When the complex formed by a single vacancy and arsenic on a lattice site in Ge (at the measured lattice, charge 0, spin 1/2, about Cs symmetry, nucleus: Ge with 4 Ge at 2.44 to 2.49 Å, 5.85 Å from the atom with the most spin, mean of 2 alike) is calculated with PBEsol on HSE06 geometries (remark: probably depends on the cell's size; sensitive to the k-mesh), the local spin population from Voronoi analysis is 0.031 electrons. We ran r2SCAN meta-GGA on an As dangling-bond defect (two Ga back bonds) in the near-interface region of the Al2O3/GaAs(001) stack with As-terminated GaAs (0.7 Å into the GaAs from interface 1, the upper As-terminated (001) face of GaAs against Al2O3, total charge 0, reaction: As-H + H′2 → As-H′ + HH′) (remark: one path at one site in one model; an end point may not be fully relaxed; more than one step, with one saddle converged; not checked against measurements) and found that its activation energy of the forward reaction is 1.05 eV. When one impact of a neutral 25 eV Ar atom on pristine copper (100) surface (incidence: normal, impact parameters: 0.95 Å and 1.75 Å (two first-layer Cu atoms), slab temperature: 0 K, depth origin: topmost host atom, positive downward) is calculated with r²SCAN molecular dynamics (remark: one trajectory, not a mean), the ΔE_pot(t = 35.8 fs) is 8.49 eV, the ΔE_pot(t = 48.7 fs) is 12.18 eV, the ΔE_pot(t = 87.3 fs) is 10.20 eV, the ΔE_pot(t = 103.9 fs) is 11.42 eV, the ΔE_pot(t = 120.1 fs) is 12.60 eV and the ΔE_pot(t = 152.6 fs) is 10.50 eV. We ran HSE06 hybrid DFT on the complex formed by sulfur incorporated on the phosphorus sublattice and nitrogen incorporated on the phosphorus sublattice in GaP (charge 0, spin 1/2, about Cs symmetry, nucleus: P with 4 Ga at 2.35 to 2.43 Å, 2.43 Å from the atom with the most spin, mean of 2 alike) (remark: this charge is never the stable one; the isotropic part lacks core polarization) and found that its isotropic ³¹P hyperfine coupling constant is 113 MHz and its ³¹P anisotropic hyperfine coupling constant b (A∥ = a + 2b) is 11.2 MHz. We ran HSE06 hybrid DFT on a near-interface Si dangling bond with two Si and one Ge back-bonds at SiO2 on Si-strained Si0.75Ge0.25(110) (0.8 Å into the Si0.75Ge0.25 from interface 2, total charge +1, reaction: Si-H + H on an anion → bare Si + H2) (remark: one path at one site in one model; the H2 is bound to the site; the reactants have a lower arrangement; this method missed its lab check) and found that its activation energy of the forward reaction is 0.54 eV and its energy change of the reaction (products minus reactants) is 0.34 eV. When the band of the bend of OH bonded to Si (mixed with the Si-O stretch of OH bonded to Si; bend of CH bonded to two C and Hf; one mode per cell) at the reacting site after the step O-H* + HfCp2Me2 → O-Hf(C5H5)2Me* + CH4 on hydroxylated α-cristobalite SiO2(101) (single silanols, 4.9 OH/nm²) (1.6 nm² per periodic cell) is calculated with r²SCAN+rVV10 (remark: such values missed their lab check in r2SCAN+rVV10; the product may have lower forms), the wave number (harmonic) is 918 cm^-1. When an O atom (in C4H10AlO; bonded to C and Al, and to La of the surface; accepting 2 H bonds from O) of the adsorbed product of the step O-H* + AlMe2(OiPr) → O-AlMe(OiPr)* + CH4 on hydroxylated hexagonal La2O3(0001) (10.0 OH/nm²) (θ = 0.83 nm⁻²) is calculated with r²SCAN ΔSCF on r²SCAN+rVV10 geometries (remark: not checked against measurements; one of several forms of this termination; the surface is metastable, as it has a lower form; the product may have lower forms), the initial-state part of the O 1s shift (relative to O bonded to C and Al in gaseous AlMe2(OiPr)) is -0.62 eV. When the reaction Al(acac)* + F* + Hacac(g) → Al(acac)2* + HF(g) at a top Al atom (originally bonded to 3 F and 3 O) on fluorinated α-Al2O3(0001) with 10.2×10¹⁴ F/cm² (rebuilt surface, 1.37 nm² simulation cell) is calculated with RPBE//r²SCAN+rVV10 (remark: not checked against measurements; crowded by its periodic images; the surface has many rebuilt forms, and lower ones may exist), the reaction energy of the ligand uptake step is 0.85 eV. We ran r2SCAN meta-GGA on an O atom (bonded to 3 Ga at 1.89 to 1.97 Å) in amorphous Ga2O3 (defect-free, quenched sample 7) (remark: such values missed their lab check; a learned potential made the glass) and found that its ¹⁷O quadrupolar coupling constant C_Q is -5.92 MHz and its quadrupolar asymmetry parameter η_Q is 0.78. When a C atom (in C12H33HfN4; bonded to 3 H and N; one of 4 alike) of reacted Hf(NEtMe)4 (turned into C12H33HfN4 (with H from the slab, on O)) on amorphous HfO2 with a surface OH density of 6.7 nm⁻² (θ = 0.42 nm⁻²) is calculated with PBEsol ΔSCF on r²SCAN+rVV10 geometries (remark: not checked against measurements; one small patch, and a learned potential made the glass; other products may be lower), the carbon 1s core-electron binding-energy shift relative to C bonded to 3 H and N in gaseous Hf(NEtMe)4, averaged over 4 such atoms is -1.20 eV. We ran r²SCAN (VASP) on Y substituting for Au at the (111) coherent twin boundary in Au in Fm-3m, #225 (bulk site taken as the zero of energy) (remark: not checked against measurements) and found that its site energy at 0.0 Å from the fault center (hexagonal stacking) is -0.011 eV, its site energy ΔE in a cubic (ABC) stacking environment, 2.4 Å from the central plane of the planar defect is -0.026 eV and its site energy ΔE in a cubic (ABC) stacking environment, 4.8 Å from the central plane of the planar defect is -0.006 eV. We ran HSE06 hybrid DFT on V_O + F near the interface of a-Al2O3 on a-SiO2 (2.6 angstroms inside the Al2O3 (amorphous) from interface 1) (remark: one site in one model; a metastable level; includes a wider rearrangement of the stack; this method missed its lab check) and found that its thermodynamic charge-state transition energy (0/-1) measured from the valence band top of amorphous Al2O3 is 4.21 eV.